Calculated properties

| crystal | symmetry | system | functional | largest single-site spin moment (m_max) [μ_B] |
|---|---|---|---|---|
| Rb2NiCl5 | I4mm | (1 0 0) facet, d_slab = 7.0 Å | vdW-DF2 | 0.657 |
| FeBi2F8 | C2/m | (1 0 0) facet, d_slab = 9.3 Å | r2SCAN+rVV10 | 3.375 |